| Formula | Case | Theory | Remark | Result |
|---|---|---|---|---|
| hydroxylated α-Al2O3 (0001) facet with bridge-bonded OH at a surface concentration of 15.3/nm² | Ga atom (in C4H10Ga; bonded to 2 C, and to 2 O of the surface) of the adsorbed product of the step O-H* + GaEt3 → O-GaEt2* + C2H6, 0.73 nm⁻² coverage | r2SCAN+rVV10 | the product may have lower forms | Ga-C bond distance 1.99 Å; shortest Ga(adsorbate)–O(surface) bond length 1.85 Å; d_max(Ga–O) to the surface 2.11 Å; z coordinate relative to the highest non-hydrogen atom of the slab without adsorbate 1.6 Å |
| clean Al(111) | Ga atom (in C2H6Ga; bonded to 2 C, and to 2 Al of the surface) of reacted GaMe3 (split into C2H6Ga (on Al) and CH3 (on Al)), 0.91 nm⁻² coverage | r2SCAN+rVV10 | other products may be lower | Ga-C bond distance 1.99 Å; shortest Ga(adsorbate)–Al(surface) bond length 2.66 Å; d_max(Ga–Al) to the surface 2.79 Å; z coordinate relative to the highest non-hydrogen atom of the slab without adsorbate 2.3 Å |
| TiN(111), with a full layer of O in the places of the next N, and H on one O in three | Ga atom (bonded to 3 C, and to O of the surface) of intact adsorbed GaMe3, coverage 1.08 per nm² | r2SCAN+rVV10 | an idealized termination | Ga-C bond distance 1.99 Å; bond length between adsorbate Ga and surface O 2.12 Å; z coordinate relative to the highest non-hydrogen atom of the slab without adsorbate 2.1 Å |
| α-cristobalite SiO2(101) with 4.9 single silanols per nm² | Ga atom (in C4H10Ga; bonded to 2 C, and to 2 O of the surface) of the adsorbed product of the step O-H* + GaEt3 → O-GaEt2* + C2H6, coverage 0.61 per nm² | r2SCAN+rVV10 | the product may have lower forms | Ga-C bond distance 1.96 Å; shortest Ga(adsorbate)–O(surface) bond length 1.89 Å; d_max(Ga–O) to the surface 2.25 Å; z coordinate relative to the highest non-hydrogen atom of the slab without adsorbate 1.0 Å |
| clean C54-TiSi2(001) slab | Ga atom (in C4H10Ga; bonded to 2 C, and to 2 Si and 2 Ti of the surface) of reacted GaEt3 (split into C4H10Ga (on Si and Ti) and C2H5 (on Si and Ti)), 0.64 nm⁻² coverage | r2SCAN+rVV10 | the thin slab distorts; the surface is metastable, as it has a lower form; other products may be lower | Ga-C bond distance 2.02 Å; shortest Ga(adsorbate)–Si(surface) bond length 2.42 Å; d_max(Ga–Si) to the surface 2.44 Å; shortest Ga(adsorbate)–Ti(surface) bond length 2.77 Å; d_max(Ga–Ti) to the surface 2.89 Å; z coordinate relative to the highest non-hydrogen atom of the slab without adsorbate 1.6 Å |
| Ru(0001) with one hcp-bound O atom per four top-layer Ru atoms (2×2 periodicity) | Ga atom (in CH3Ga; bonded to C, and to 3 Ru of the surface) of reacted GaMe3 (split into CH3Ga (on Ru) and 2 × CH3 (on Ru)), 0.99 nm⁻² coverage | r2SCAN+rVV10 | other products may be lower | Ga-C bond distance 1.94 Å; shortest Ga(adsorbate)–Ru(surface) bond length 2.51 Å; d_max(Ga–Ru) to the surface 2.55 Å; z coordinate relative to the highest non-hydrogen atom of the slab without adsorbate 0.9 Å |
| bare Rh(111) | Ga atom (in CH3Ga; bonded to C, and to 3 Rh of the surface) of reacted GaMe3 (split into CH3Ga (on Rh) and 2 × CH3 (on Rh)), coverage 1.01 per nm² | r2SCAN+rVV10 | other products may be lower | Ga-C bond distance 1.95 Å; shortest Ga(adsorbate)–Rh(surface) bond length 2.42 Å; d_max(Ga–Rh) to the surface 2.57 Å; z coordinate relative to the highest non-hydrogen atom of the slab without adsorbate 1.9 Å |
| clean AlN(10-10) | Ga atom (in CH3Ga; bonded to C, and to 2 N and Al of the surface) of reacted GaMe3 (split into CH3Ga (on Al and N) and 2 × CH3 (on Al)), 1.08 nm⁻² coverage | r2SCAN+rVV10 | other products may be lower | Ga-C bond distance 1.93 Å; shortest Ga(adsorbate)–N(surface) bond length 1.96 Å; d_max(Ga–N) to the surface 1.97 Å; bond length between adsorbate Ga and surface Al 2.49 Å; z coordinate relative to the highest non-hydrogen atom of the slab without adsorbate 1.4 Å |